First-principles data

formula & space group & system & method & remark & formation energy [eV] \\
\hline
FeSi-type CoSi & - & neutral Co on the Si site (CoSi), supercell of 32 atoms, under cobalt-rich conditions & PET-OMat-S (machine-learned potential) & - & 0.56 \\
GaAlN$_{2}$ & P4/mmm & neutral N vacancy (VN) (next to 4 Al and 2 Ga), in-plane strain: +0.8% biaxial, plane: (001), cell size: 32 atoms, μ$_{i}$ = μ$_{i}$(pure element) & LDA & doubtful: it includes the strain energy of another functional's geometry & 4.45 \\
RbNaF2 & R-3m & neutral F vacancy, 28-atom cell, from the pure elements & PBE & - & 6.11 \\
Ga$_{3}$AlO$_{6}$ & Cm & neutral O self-interstitial (O$_{i}$), 30-site supercell, all Δμ = 0 relative to the elemental phases & PBE & doubtful: it includes the strain energy of another functional's geometry & 2.60 \\
Sn$_{2}$GeSiO$_{8}$ & I$\bar{4}$ & neutral Sn vacancy (VSn) (8-fold site), 24-site supercell, all Δμ = 0 relative to the elemental phases & SCAN & doubtful: it includes the strain energy of another functional's geometry & 11.94 \\
Cs$_{6}$AuCuO$_{2}$ & P$\bar{6}$m2 & neutral O vacancy (VO), 30-site supercell, all Δμ = 0 relative to the elemental phases & WC & doubtful: it includes the strain energy of another functional's geometry & 3.72 \\
Sn$_{3}$Ge$_{3}$Si$_{4}$ & Cm & neutral Sn on the Ge site (SnGe) (next to 1 Si and 3 Sn), 30-site supercell, all Δμ = 0 relative to the elemental phases & MACE-MPA-0 (machine-learned potential) & - & 0.42 \\
Na$_{3}$HfF$_{8}$ & Cmcm & neutral H interstitial (H$_{i}$), 24-site supercell, all Δμ = 0 relative to the elemental phases & AM05 & doubtful: it includes the strain energy of another functional's geometry & -3.88 \\
In$_{2}$Al$_{3}$N$_{5}$ & R$\bar{3}$m & neutral N vacancy (VN) (site 1 of 3), 40-site supercell, all Δμ = 0 relative to the elemental phases & SevenNet-0 (machine-learned potential) & - & 2.26 \\
Hf$_{4}$Ti$_{2}$SiGeO$_{16}$ & P$\bar{4}$m2 & neutral O vacancy (VO) (site 2 of 4), 24-site supercell, all Δμ = 0 relative to the elemental phases & r2SCAN & - & 6.50 \\
GaAl$_{4}$As$_{4}$Sb & R3m & neutral Ga on the As site (GaAs) (site 3 of 4), 40-site supercell, all Δμ = 0 relative to the elemental phases & PET-MAD-S 1.6 (machine-learned potential) & - & 2.76 \\
SiO2 & P1 & neutral Si vacancy (site 3 of 4), 24-atom cell, Si-rich & revPBE & doubtful: it includes the strain energy of another functional's geometry & 13.12 \\
SnSi4C5 & R3m & neutral Si vacancy (site 2 of 4), 40-atom cell, from the pure elements & LDA & doubtful: it includes the strain energy of another functional's geometry & 7.43 \\
AlB2-type NbB2 & P6/mmm & neutral B interstitial, 24-atom cell, Nb-rich & r2SCAN & - & 7.29 \\
rock-salt HfN & - & neutral N self-interstitial (N$_{i}$), supercell of 32 atoms, under hafnium-rich conditions & PET-OMat-S (machine-learned potential) & - & 6.46 \\
TiMoS$_{2}$Se$_{2}$ & P$\bar{6}$m2 & neutral O interstitial (O$_{i}$), 24-site supercell, all Δμ = 0 relative to the elemental phases & MS2 & doubtful: it includes the strain energy of another functional's geometry & -1.64 \\